DFT results

Compound	Case	Theory	Result
complex of RuHCl(CO)₃ with AlH₂Cl formed when RuCl₂(CO)₃ and AlH₃ exchange ligands in the gas phase	spin multiplicity 1	ωB97X-D3(BJ)	distance between the Al and Cl atoms that become bonded in the reaction 2.11 Å; MBO of the Al–Cl bond that forms in the reaction 1.14
pre-reaction complex of the gas-phase ligand exchange MoO₂Cl₂ + Al(C₂H₅)₃ → MoO₂(C₂H₅)Cl + Al(C₂H₅)₂Cl	spin multiplicity 1	ωB97X-D3(BJ)	distance between the Al and Cl atoms that become bonded in the reaction 4.97 Å; MBO of the Al–Cl bond that forms in the reaction 0.00
intermediate of the gas-phase ligand exchange AlCl3 + Al(N(CH3)2)3 → Al(N(CH3)2)Cl2 + Al(N(CH3)2)2Cl	singlet, both breaking and forming bonds present	ωB97X-D3(BJ)	Al–Cl distance (bond broken in the reaction) 2.24 Å; Al–Cl Mayer BO (bond cleaved in the reaction) 0.76; Al–N distance (bond broken in the reaction) 1.97 Å; Al–N Mayer BO (bond cleaved in the reaction) 0.65; distance between the Al and N atoms that become bonded in the reaction 1.90 Å; MBO of the Al–N bond that forms in the reaction 0.77
product complex of the gas-phase ligand exchange TaCl5 + Al(N(CH3)2)3 → Ta(N(CH3)2)Cl4 + Al(N(CH3)2)2Cl	spin multiplicity 1	ωB97X-D3(BJ)	distance between the Al and Cl atoms that become bonded in the reaction 2.13 Å; MBO of the Al–Cl bond that forms in the reaction 1.16